DFT results

1. W(110) (clean surface), surface W atom (bonded to H and 10 W, and to C of the adsorbate; level with the adsorbate-free surface's top heavy atom; one of 4 alike) beside reacted HfCp2Me2 (split into C10H10Hf (on W) and 2 × CH3 (on W)), θ = 0.88 nm⁻²: r2SCAN ΔSCF on r2SCAN+rVV10 geometries (remark: its lab check passed, but had no case like this; other products may be lower) core-level W 4f7/2 binding energy (from the Fermi level, calibrated to one measured line) 31.20 eV, core-level W 4f7/2 binding-energy shift (relative to the substrate's own line) -0.19 eV, initial-state part of the W 4f7/2 shift (relative to the substrate's own line) -0.08 eV, final-state (screening) part of the W 4f7/2 shift (relative to the substrate's own line) -0.11 eV